DFT results

B3-type AlN:Si with cation-site occupancies of 12.5% Si and 4.17% compensating vacancies (cell and ions relaxed to zero stress, single Al40Si6N48 SQS cell) was studied in r2SCAN+rVV10, where its average effective coordination number of Al equals 3.9, its average length of bonds to Al equals 1.884 Å, its average effective coordination number of Si equals 3.9, its average length of bonds to Si equals 1.760 Å, its average effective coordination number of N equals 3.8 and its average length of bonds to N equals 1.862 Å.